Relaxed structures from a DFT study of Ga on As's site in GaAs (F-43m)

They can include metastable forms and reference structures, such as a clean host or a free molecule. Learned potentials proposed many of the starting structures, and made any amorphous part.

A periodic cell (As107Ga109, charge -2), relaxed in HSE06:
216
Lattice="0 0 -17.0037 17.0042 0 0 0 -17.0043 0" pbc="T T T"
Ga 2.836 -14.197 -17.001
Ga 8.502 -14.171 -17.002
Ga 5.667 -11.336 -17.002
Ga 14.171 -8.502 -17.002
Ga 11.336 -5.667 -17.002
Ga 17.001 -5.641 -17.002
Ga 14.197 -2.836 -17.001
As 1.394 -15.574 -15.575
As 7.084 -15.589 -15.589
As 12.756 -15.586 -15.585
As 4.248 -12.754 -15.589
As 9.92 -12.752 -15.585
As 15.585 -12.756 -15.585
As 1.417 -9.918 -15.589
As 7.085 -9.917 -15.586
As 12.752 -9.92 -15.585
As 4.251 -7.08 -15.587
As 9.917 -7.085 -15.586
As 15.589 -7.084 -15.589
As 1.437 -4.258 -15.58
As 7.079 -4.25 -15.587
As 12.754 -4.248 -15.589
As 4.258 -1.437 -15.58
As 9.918 -1.416 -15.589
As 15.574 -1.393 -15.575
Ga 2.836 -17.001 -14.197
Ga 8.501 -17.002 -14.171
Ga 0.016 -14.162 -14.161
Ga 5.666 -14.172 -14.172
Ga 11.339 -14.174 -14.173
Ga 2.836 -11.336 -14.171
Ga 8.501 -11.337 -14.171
Ga 14.174 -11.339 -14.173
Ga 5.663 -8.497 -14.175
Ga 11.337 -8.501 -14.171
Ga 17.002 -8.501 -14.171
Ga 2.815 -5.672 -14.166
Ga 8.497 -5.663 -14.175
Ga 14.172 -5.666 -14.172
Ga 5.672 -2.815 -14.166
Ga 11.336 -2.836 -14.171
Ga 17.001 -2.836 -14.197
Ga 14.162 -0.016 -14.161
As 4.248 -15.589 -12.754
As 9.92 -15.585 -12.752
As 15.585 -15.586 -12.755
As 7.085 -12.752 -12.753
As 12.754 -12.754 -12.753
As 4.252 -9.917 -12.753
As 9.919 -9.919 -12.753
As 15.585 -9.92 -12.752
As 7.083 -7.083 -12.755
As 12.753 -7.085 -12.753
As 4.251 -4.25 -12.759
As 9.917 -4.252 -12.753
As 15.589 -4.248 -12.754
As 1.416 -1.416 -12.767
As 1.418 -12.739 -12.739
As 1.415 -7.096 -12.742
As 7.096 -1.415 -12.742
As 12.738 -1.418 -12.739
Ga 5.667 -17.002 -11.336
Ga 2.836 -14.171 -11.336
Ga 8.501 -14.17 -11.337
Ga 14.174 -14.174 -11.338
Ga 0 -11.332 -11.33
Ga 5.667 -11.337 -11.337
Ga 11.338 -11.338 -11.337
Ga 2.832 -8.505 -11.333
Ga 8.5 -8.5 -11.338
Ga 14.17 -8.501 -11.337
Ga 5.663 -5.663 -11.341
Ga 11.337 -5.667 -11.337
Ga 17.002 -5.667 -11.337
Ga 2.83 -2.83 -11.346
Ga 8.505 -2.832 -11.333
Ga 14.171 -2.836 -11.336
Ga 0.003 -0.003 -11.344
Ga 11.332 0 -11.33
As 1.417 -15.589 -9.919
As 7.086 -15.585 -9.918
As 12.753 -15.586 -9.919
As 4.253 -12.752 -9.918
As 9.92 -12.753 -9.919
As 15.586 -12.753 -9.919
As 1.417 -9.919 -9.919
As 7.085 -9.919 -9.92
As 12.753 -9.92 -9.919
As 4.252 -7.085 -9.921
As 9.919 -7.085 -9.92
As 15.585 -7.086 -9.918
As 7.085 -4.252 -9.921
As 12.752 -4.253 -9.918
As 1.416 -4.249 -9.92
As 4.249 -1.416 -9.92
As 9.919 -1.417 -9.919
As 15.589 -1.417 -9.919
Ga -0.001 -14.173 -8.499
Ga 5.665 -14.174 -8.499
Ga 11.338 -14.171 -8.5
Ga 2.833 -11.332 -8.506
Ga 8.501 -11.337 -8.501
Ga 14.171 -11.338 -8.5
Ga 0 -8.508 -8.507
Ga 5.667 -8.501 -8.502
Ga 11.337 -8.501 -8.501
Ga 2.836 -5.667 -8.502
Ga 8.501 -5.667 -8.502
Ga 14.173 -5.665 -8.499
Ga 0.003 -2.831 -8.493
Ga 5.667 -2.836 -8.502
Ga 11.332 -2.833 -8.506
Ga 2.832 -0.003 -8.492
Ga 8.508 0 -8.506
Ga 14.173 0.001 -8.499
As 4.253 -15.586 -7.082
As 9.92 -15.586 -7.085
As 15.592 -15.592 -7.081
As 7.085 -12.754 -7.084
As 12.755 -12.755 -7.083
As 1.417 -12.741 -7.097
As 4.253 -9.92 -7.086
As 9.92 -9.92 -7.085
As 15.586 -9.92 -7.085
As 1.418 -7.099 -7.1
As 7.085 -7.085 -7.085
As 12.754 -7.085 -7.084
As 9.92 -4.253 -7.086
As 15.585 -4.253 -7.082
As 4.248 -4.249 -7.084
As 1.417 -1.417 -7.073
As 7.099 -1.418 -7.1
As 12.741 -1.417 -7.097
Ga 2.818 -14.165 -5.673
Ga 8.5 -14.174 -5.664
Ga 14.175 -14.175 -5.664
Ga -0.001 -11.339 -5.665
Ga 5.665 -11.339 -5.664
Ga 11.338 -11.338 -5.667
Ga 2.836 -8.502 -5.667
Ga 8.501 -8.501 -5.668
Ga 14.174 -8.5 -5.664
Ga 0.016 -5.677 -5.676
Ga 5.666 -5.666 -5.666
Ga 11.339 -5.665 -5.665
Ga 8.502 -2.836 -5.667
Ga 14.165 -2.818 -5.674
Ga 5.677 -0.016 -5.676
Ga 11.339 0.001 -5.665
Ga 2.836 -2.836 -5.642
Ga 0.001 -0.001 -5.637
As 1.444 -15.58 -4.258
As 7.083 -15.586 -4.253
As 4.253 -12.756 -4.253
As 9.92 -12.753 -4.252
As 7.086 -9.92 -4.253
As 12.753 -9.92 -4.252
As 9.92 -7.086 -4.253
As 15.585 -7.083 -4.253
As 1.393 -4.263 -4.265
As 12.756 -4.253 -4.253
As 4.263 -1.394 -4.265
As 15.58 -1.444 -4.258
As 12.757 -15.592 -4.246
As 15.592 -12.757 -4.246
As 1.417 -9.919 -4.249
As 4.248 -7.084 -4.249
As 7.084 -4.248 -4.249
As 9.919 -1.417 -4.249
Ga 0.001 -14.201 -2.833
Ga 5.677 -14.162 -2.818
Ga 11.339 -14.173 -2.835
Ga 2.832 -11.345 -2.831
Ga 8.508 -11.332 -2.834
Ga 14.173 -11.339 -2.835
Ga 0.003 -8.494 -2.831
Ga 5.667 -8.501 -2.836
Ga 11.332 -8.508 -2.834
Ga 8.502 -5.667 -2.836
Ga 14.162 -5.677 -2.818
Ga 2.836 -5.641 -2.838
Ga 0.05 -2.793 -2.784
Ga 5.641 -2.836 -2.838
Ga 11.345 -2.832 -2.831
Ga 2.793 -0.05 -2.784
Ga 8.494 -0.003 -2.831
Ga 14.201 -0.001 -2.833
As 4.263 -15.574 -1.441
As 9.919 -15.589 -1.417
As 15.58 -15.58 -1.39
As 1.417 -12.765 -1.417
As 7.099 -12.739 -1.416
As 12.741 -12.741 -1.417
As 4.249 -9.918 -1.418
As 9.919 -9.919 -1.417
As 15.589 -9.919 -1.417
As 1.416 -7.071 -1.418
As 7.096 -7.096 -1.419
As 12.739 -7.099 -1.416
As 4.258 -4.258 -1.397
As 15.574 -4.263 -1.441
As 9.918 -4.249 -1.417
Ga 1.411 -1.411 -1.423
As 7.071 -1.416 -1.418
As 12.765 -1.417 -1.417
Ga 2.782 -2.782 -0.052
Ga 5.641 -17.001 0.002
Ga 14.165 -14.165 -0.017
Ga 0.003 -11.346 -0.003
Ga 11.332 -11.332 -0.001
Ga 2.83 -8.492 -0.004
Ga 8.505 -8.505 -0.002
Ga 5.672 -5.672 -0.019
Ga 8.492 -2.83 -0.004
Ga 0.05 -0.05 -0.041
Ga 11.346 -0.003 -0.003

A periodic cell (As107Ga109, charge -1, net moment 1 μB), relaxed in HSE06:
216
Lattice="0 0 -17.0037 17.0042 0 0 0 -17.0043 0" pbc="T T T"
Ga 14.172 -14.166 -17.001
Ga 0 -11.334 -16.999
Ga 11.338 -11.334 -17.001
Ga 8.505 -8.502 -17.001
Ga 14.175 -8.499 -16.997
Ga 0.006 -5.663 -17.002
As 1.416 -15.572 -15.602
As 7.084 -15.586 -15.589
As 12.753 -15.584 -15.586
As 4.252 -12.754 -15.588
As 9.92 -12.752 -15.587
As 15.588 -12.749 -15.582
As 1.422 -9.917 -15.585
As 7.087 -9.92 -15.586
As 12.757 -9.916 -15.583
As 4.254 -7.089 -15.593
As 9.924 -7.086 -15.585
As 15.592 -7.078 -15.58
As 7.103 -4.254 -15.606
As 1.42 -4.248 -15.584
As 12.748 -4.245 -15.592
As 4.255 -1.413 -15.59
As 9.917 -1.413 -15.59
As 15.584 -1.412 -15.594
Ga 2.828 -16.988 -14.188
Ga 8.502 -17.002 -14.169
Ga 14.171 -17.002 -14.168
Ga 0 -14.171 -14.167
Ga 5.668 -14.172 -14.167
Ga 11.339 -14.166 -14.168
Ga 2.837 -11.337 -14.166
Ga 8.505 -11.335 -14.169
Ga 14.176 -11.328 -14.164
Ga 0.011 -8.493 -14.162
Ga 5.67 -8.502 -14.168
Ga 11.343 -8.499 -14.165
Ga 2.855 -5.658 -14.17
Ga 8.504 -5.67 -14.17
Ga 14.166 -5.657 -14.174
Ga 0.011 -2.812 -14.17
Ga 5.692 -2.838 -14.193
Ga 11.332 -2.83 -14.17
As 4.253 -15.589 -12.755
As 9.919 -15.582 -12.755
As 1.418 -12.754 -12.75
As 7.086 -12.752 -12.754
As 12.758 -12.749 -12.752
As 4.251 -9.919 -12.752
As 9.924 -9.918 -12.753
As 7.087 -7.085 -12.752
As 9.918 -4.25 -12.752
As 4.29 -4.239 -12.789
As 15.574 -4.225 -12.766
As 1.436 -1.393 -12.779
As 7.087 -1.414 -12.756
As 12.746 -1.412 -12.756
As 15.59 -15.589 -12.75
As 15.595 -9.909 -12.745
As 1.435 -7.072 -12.744
As 12.76 -7.079 -12.748
Ga 16.978 -5.652 -11.36
Ga 2.787 -2.905 -11.379
Ga 11.332 -17.001 -11.336
Ga 2.832 -14.179 -11.333
Ga 8.502 -14.168 -11.336
Ga 14.173 -14.171 -11.336
Ga 0.007 -11.333 -11.329
Ga 5.669 -11.338 -11.335
Ga 11.34 -11.334 -11.335
Ga 2.854 -8.49 -11.318
Ga 8.503 -8.504 -11.336
Ga 14.177 -8.493 -11.324
Ga 5.655 -5.674 -11.337
Ga 11.338 -5.663 -11.33
Ga 8.495 -2.836 -11.334
Ga 14.169 -2.812 -11.326
Ga 0 -0.021 -11.337
Ga 5.661 -0.01 -11.327
As 4.232 -1.441 -9.954
As 1.416 -15.598 -9.92
As 7.086 -15.586 -9.922
As 12.738 -15.572 -9.92
As 4.249 -12.755 -9.919
As 9.921 -12.752 -9.92
As 15.589 -12.754 -9.918
As 1.421 -9.912 -9.915
As 7.1 -9.934 -9.92
As 12.754 -9.918 -9.914
As 4.278 -7.104 -9.894
As 9.918 -7.084 -9.918
As 15.595 -7.073 -9.9
As 7.076 -4.252 -9.92
Ga 1.463 -4.216 -9.873
As 12.756 -4.248 -9.916
As 9.916 -1.417 -9.919
As 15.561 -1.393 -9.901
Ga 14.152 -16.988 -8.507
Ga 0.002 -14.179 -8.503
Ga 5.662 -14.18 -8.502
Ga 11.329 -14.165 -8.501
Ga 2.836 -11.334 -8.499
Ga 8.505 -11.346 -8.501
Ga 14.173 -11.337 -8.498
Ga 0.017 -8.49 -8.481
Ga 5.686 -8.518 -8.507
Ga 11.331 -8.503 -8.498
Ga 2.799 -5.67 -8.536
Ga 8.494 -5.667 -8.503
Ga 14.169 -5.659 -8.48
Ga 16.96 -2.906 -8.55
Ga 5.637 -2.842 -8.507
Ga 11.336 -2.832 -8.499
Ga 2.824 -0.04 -8.512
Ga 8.496 -0.003 -8.501
As 4.239 -15.604 -7.096
As 9.915 -15.587 -7.085
As 15.585 -15.589 -7.083
As 1.417 -12.755 -7.086
As 7.081 -12.76 -7.086
As 12.752 -12.754 -7.083
As 4.255 -9.92 -7.081
As 9.917 -9.925 -7.083
As 15.588 -9.919 -7.084
As 1.441 -7.104 -7.057
As 7.087 -7.089 -7.081
As 12.746 -7.089 -7.081
As 4.254 -4.281 -7.082
As 9.916 -4.251 -7.085
As 1.382 -1.442 -7.106
As 7.075 -1.424 -7.093
As 12.75 -1.413 -7.081
As 15.55 -4.24 -7.046
Ga 2.834 -14.18 -5.674
Ga 8.499 -14.173 -5.668
Ga 14.172 -14.172 -5.668
Ga 0.001 -11.338 -5.667
Ga 5.666 -11.34 -5.67
Ga 11.337 -11.337 -5.666
Ga 8.502 -8.503 -5.667
Ga 14.172 -8.502 -5.665
Ga -0.001 -5.674 -5.681
Ga 5.674 -5.661 -5.662
Ga 11.331 -5.669 -5.665
Ga 2.829 -2.842 -5.699
Ga 8.496 -2.834 -5.671
Ga 0.008 -0.011 -5.676
Ga 5.662 -0.006 -5.674
Ga 11.332 0 -5.669
Ga 2.829 -8.518 -5.649
Ga 14.146 -2.838 -5.643
As 1.414 -15.587 -4.251
As 7.081 -15.59 -4.255
As 12.751 -15.587 -4.252
As 4.25 -12.76 -4.254
As 9.918 -12.755 -4.251
As 7.084 -9.922 -4.252
As 1.416 -4.252 -4.26
As 4.243 -1.424 -4.261
As 9.915 -1.416 -4.252
As 15.585 -12.752 -4.25
As 1.416 -9.935 -4.236
As 12.753 -9.92 -4.248
As 4.255 -7.089 -4.249
As 9.918 -7.089 -4.247
As 15.587 -7.086 -4.248
As 7.094 -4.252 -4.242
As 12.734 -4.254 -4.233
As 15.584 -1.414 -4.25
Ga 14.171 -17.002 -2.835
Ga 0 -14.169 -2.834
Ga 5.667 -14.173 -2.837
Ga 11.336 -14.17 -2.834
Ga 2.835 -11.346 -2.831
Ga 8.502 -11.336 -2.834
Ga 14.171 -11.335 -2.831
Ga -0.001 -8.504 -2.833
Ga 5.668 -8.503 -2.834
Ga 11.339 -8.502 -2.831
Ga 2.833 -5.667 -2.842
Ga 8.506 -5.668 -2.83
Ga 14.17 -5.67 -2.832
Ga 0.002 -2.836 -2.841
Ga 5.665 -2.834 -2.84
Ga 11.326 -2.832 -2.828
Ga 2.835 -0.003 -2.84
Ga 8.499 0 -2.837
As 4.25 -15.587 -1.421
As 9.918 -15.587 -1.418
As 15.585 -15.582 -1.417
As 1.416 -12.752 -1.415
As 7.085 -12.755 -1.418
As 12.753 -12.752 -1.416
As 4.253 -9.925 -1.419
As 9.92 -9.92 -1.416
As 15.587 -9.918 -1.412
As 1.418 -7.084 -1.418
As 7.088 -7.089 -1.417
As 12.755 -7.086 -1.412
As 4.251 -4.251 -1.42
As 9.921 -4.252 -1.415
As 15.588 -4.25 -1.418
As 1.417 -1.417 -1.42
As 7.084 -1.416 -1.421
As 12.75 -1.413 -1.419
Ga 0 -17.001 -0.004
Ga 11.337 -17.002 0.001
Ga 2.835 -14.165 -0.007
Ga 8.502 -14.17 0
Ga 5.67 -11.337 0.001
Ga 2.838 -8.503 -0.005
Ga 5.671 -5.669 -0.004
Ga 11.336 -5.667 0
Ga 2.836 -2.832 0.001
Ga 8.508 -2.832 -0.01
Ga 14.17 -2.83 -0.004
Ga 5.667 0 -0.004

A periodic cell (As107Ga109), relaxed in HSE06:
216
Lattice="0 0 -17.0037 17.0042 0 0 0 -17.0043 0" pbc="T T T"
Ga 11.328 -16.997 -17.001
Ga 2.835 -14.179 -17.001
Ga 0.008 -11.343 -16.995
Ga 5.673 -11.341 -16.999
Ga 2.875 -8.519 -16.961
Ga 14.171 -8.499 -16.999
Ga 11.328 -5.662 -16.997
Ga 8.495 -2.834 -17.001
Ga 14.143 -2.792 -16.97
Ga 5.658 -0.013 -17.002
As 1.415 -15.596 -15.588
As 7.081 -15.591 -15.591
As 12.735 -15.568 -15.588
As 4.252 -12.758 -15.586
As 15.589 -12.755 -15.584
As 9.922 -12.75 -15.587
As 1.425 -9.929 -15.578
As 7.104 -9.937 -15.586
As 12.758 -9.914 -15.574
As 4.296 -7.116 -15.562
As 9.916 -7.084 -15.584
As 7.079 -4.252 -15.587
As 12.741 -4.244 -15.581
As 4.22 -1.451 -15.624
As 9.914 -1.414 -15.587
As 15.549 -1.375 -15.57
As 15.596 -7.074 -15.52
Ga 1.561 -4.119 -15.443
Ga 14.141 -16.976 -14.165
Ga 0.003 -14.179 -14.169
Ga 5.663 -14.183 -14.169
Ga 11.327 -14.164 -14.166
Ga 2.845 -11.345 -14.158
Ga 8.506 -11.349 -14.166
Ga 14.175 -11.342 -14.163
Ga 5.699 -8.529 -14.163
Ga 11.327 -8.502 -14.162
Ga 2.812 -5.727 -14.191
Ga 8.495 -5.667 -14.168
Ga 16.907 -2.896 -14.215
Ga 5.638 -2.845 -14.177
Ga 11.326 -2.824 -14.159
Ga 2.821 -0.039 -14.183
Ga 8.493 -0.003 -14.168
Ga 0.043 -8.519 -14.129
Ga 14.143 -5.634 -14.129
As 4.238 -15.608 -12.766
As 9.912 -15.587 -12.753
As 1.417 -12.759 -12.751
As 7.082 -12.763 -12.753
As 4.247 -4.284 -12.756
As 9.914 -4.251 -12.75
As 1.38 -1.452 -12.784
As 7.07 -1.426 -12.762
As 15.584 -15.585 -12.749
As 12.751 -12.754 -12.749
As 4.259 -9.925 -12.745
As 9.917 -9.926 -12.748
As 15.586 -9.922 -12.746
As 1.441 -7.116 -12.708
As 7.091 -7.09 -12.745
As 12.743 -7.092 -12.744
As 15.541 -4.239 -12.7
As 12.745 -1.409 -12.745
Ga 2.826 -2.845 -11.366
Ga 11.328 -17.001 -11.333
Ga 2.835 -14.183 -11.341
Ga 8.499 -14.173 -11.334
Ga 14.171 -14.169 -11.331
Ga 0.004 -11.341 -11.33
Ga 5.67 -11.345 -11.333
Ga 11.337 -11.337 -11.331
Ga 2.84 -8.529 -11.305
Ga 8.505 -8.505 -11.33
Ga 14.172 -8.501 -11.328
Ga -0.001 -5.673 -11.339
Ga 5.673 -5.667 -11.331
Ga 11.328 -5.666 -11.329
Ga 8.493 -2.833 -11.338
Ga 14.137 -2.828 -11.301
Ga 0.002 -0.014 -11.347
Ga 5.662 -0.007 -11.342
As 1.413 -15.591 -9.923
As 7.08 -15.591 -9.924
As 12.75 -15.585 -9.918
As 4.25 -12.763 -9.922
As 9.918 -12.754 -9.918
As 15.585 -12.751 -9.915
As 1.417 -9.937 -9.9
As 7.086 -9.924 -9.918
As 12.754 -9.919 -9.914
As 4.258 -7.09 -9.913
As 9.92 -7.088 -9.912
As 15.587 -7.085 -9.913
As 1.416 -4.252 -9.925
As 7.091 -4.254 -9.913
As 12.732 -4.253 -9.898
As 4.241 -1.426 -9.933
As 9.912 -1.416 -9.92
As 15.582 -1.412 -9.914
Ga 8.499 -17.003 -8.505
Ga 14.169 -16.998 -8.5
Ga 0 -14.169 -8.502
Ga 5.669 -14.173 -8.505
Ga 11.336 -14.169 -8.5
Ga 2.838 -11.348 -8.497
Ga 8.504 -11.337 -8.5
Ga 14.171 -11.334 -8.496
Ga 0.001 -8.504 -8.5
Ga 5.673 -8.504 -8.499
Ga 11.34 -8.502 -8.496
Ga 2.836 -5.667 -8.509
Ga 8.506 -5.668 -8.497
Ga 14.169 -5.668 -8.5
Ga 0.002 -2.834 -8.508
Ga 5.666 -2.833 -8.511
Ga 11.324 -2.829 -8.495
Ga 2.835 -0.003 -8.511
As 4.25 -15.587 -7.092
As 9.917 -15.585 -7.086
As 15.584 -15.58 -7.084
As 7.086 -12.754 -7.086
As 1.416 -12.75 -7.082
As 12.753 -12.75 -7.082
As 4.255 -9.926 -7.087
As 9.922 -9.919 -7.082
As 15.589 -9.915 -7.077
As 1.419 -7.084 -7.088
As 7.091 -7.088 -7.084
As 12.757 -7.084 -7.078
As 4.253 -4.251 -7.09
As 9.922 -4.251 -7.081
As 15.587 -4.248 -7.088
As 1.416 -1.414 -7.09
As 7.084 -1.416 -7.092
As 12.749 -1.411 -7.087
Ga 0.002 -16.997 -5.675
Ga 5.67 -17.001 -5.676
Ga 11.337 -16.998 -5.667
Ga 2.837 -14.164 -5.677
Ga 8.503 -14.169 -5.668
Ga 14.171 -14.163 -5.664
Ga -0.001 -11.331 -5.661
Ga 5.673 -11.337 -5.666
Ga 11.339 -11.333 -5.665
Ga 2.841 -8.502 -5.677
Ga 8.508 -8.502 -5.664
Ga 14.173 -8.499 -5.661
Ga 0.006 -5.662 -5.676
Ga 5.675 -5.666 -5.675
Ga 11.338 -5.668 -5.666
Ga 2.844 -2.824 -5.677
Ga 8.509 -2.829 -5.68
Ga 14.171 -2.826 -5.677
As 1.416 -15.568 -4.269
As 7.085 -15.585 -4.254
As 12.753 -15.58 -4.25
As 4.254 -12.754 -4.253
As 9.921 -12.75 -4.251
As 4.259 -7.091 -4.261
As 7.106 -4.252 -4.272
As 1.423 -4.244 -4.263
As 12.75 -4.236 -4.254
As 4.258 -1.409 -4.258
As 9.917 -1.411 -4.255
As 15.581 -1.406 -4.261
As 15.589 -12.745 -4.244
As 1.43 -9.914 -4.245
As 7.09 -9.919 -4.25
As 12.758 -9.914 -4.246
As 9.926 -7.084 -4.247
As 15.597 -7.073 -4.244
Ga 2.838 -16.976 -2.862
Ga 2.875 -5.634 -2.861
Ga 0.034 -2.792 -2.861
Ga 5.702 -2.828 -2.866
Ga 8.503 -16.998 -2.835
Ga 14.171 -16.995 -2.833
Ga 0.001 -14.169 -2.833
Ga 5.672 -14.169 -2.833
Ga 11.34 -14.163 -2.832
Ga 2.841 -11.342 -2.829
Ga 8.508 -11.334 -2.832
Ga 14.175 -11.327 -2.829
Ga 0.005 -8.499 -2.833
Ga 5.676 -8.501 -2.832
Ga 11.342 -8.499 -2.831
Ga 8.504 -5.668 -2.835
Ga 14.158 -5.662 -2.846
Ga 11.327 -2.826 -2.833
As 4.304 -4.239 -1.462
As 1.434 -1.375 -1.455
As 4.255 -15.585 -1.42
As 9.92 -15.579 -1.42
As 15.589 -15.585 -1.415
As 1.42 -12.755 -1.415
As 7.089 -12.751 -1.418
As 12.76 -12.745 -1.415
As 4.257 -9.922 -1.418
As 9.926 -9.915 -1.415
As 15.601 -9.909 -1.403
As 1.483 -7.073 -1.407
As 7.09 -7.085 -1.416
As 12.76 -7.073 -1.407
As 9.916 -4.248 -1.417
As 15.572 -4.179 -1.431
As 7.09 -1.412 -1.421
As 12.742 -1.406 -1.423
Ga 16.802 -5.837 -0.2
Ga 2.789 -2.894 -0.096
Ga 8.502 -14.169 0
Ga 14.171 -14.169 0.002
Ga 11.342 -11.331 -0.001
Ga 8.504 -8.504 0.001
Ga 5.664 -5.673 -0.001
Ga 17.002 -0.009 -0.002
